DFT results

* hexagonal TiTaCAs (P6_3mc): r²SCAN bare Drude plasma energy 2.79 eV, lowest volume plasmon energy Ep 21.62 eV, solar absorptance of an opaque sample 46 %, T_vis of a 10 nm film 27 %, hyperbolic window width 0.00 eV, ⟨ε2^inter⟩ (800–2500 nm) 40
* Hf2Fe5B4 (Fmmm): r²SCAN hafnium 5d density of states at the Fermi energy per eV per hafnium atom 0.45, iron 3d density of states at the Fermi energy per eV per iron atom 0.73, boron 2p density of states at the Fermi energy per eV per boron atom 0.12